Calculated properties

Task: estimate the DFT-HSE06 result for Cu3 In2 O6 Y1 (C2/m) (remark: doubtful: it includes the strain energy of another functional's geometry).
Answer: excess enthalpy over a mechanical mixture of R-3m YCuO2 and R-3m InCuO2 19.74 meV/atom